Simulation summary

rhombohedral Lu$_{2}$Mo$_{2}$Ni$_{15}$ (space group R$\bar{3}$m)
functional: DFT-r2SCAN
formation energy: -0.17 eV per atom

rhombohedral NiSiO$_{3}$ (space group R$\bar{3}$)
functional: r²SCAN+U
magnetic moment: 0.00 μB per atom

orthorhombic RbAg$_{2}$NbS$_{4}$ (space group Pma2)
functional: r²SCAN+rVV10
magnetic moment: 0.00 μB per atom

triclinic NH$_{4}$HPBr$_{3}$ (space group P$\bar{1}$)
functional: r²SCAN+D4
energy above competing phases: 34 meV/atom